r²SCAN run on a-InGaZnO₄ cooled at a rate of 3 × 10¹² K/s, Ga atom (bonded to 5 O; 3.11 Å from the defect) at an O vacancy (charge +2; the missing O was bonded to 1 Ga and 2 Zn; nearest metals Ga at 2.0 Å, Zn at 2.1 Å, Zn at 2.7 Å, Ga at 3.1 Å and Ga at 3.1 Å) (remark: such values missed their lab check; a learned potential made the glass; the structure isn't a minimum in HSE06; includes a lasting rearrangement of the glass) finished: quadrupole coupling C_Q of ⁷¹Ga = -19.8 MHz, field-gradient asymmetry η = 0.86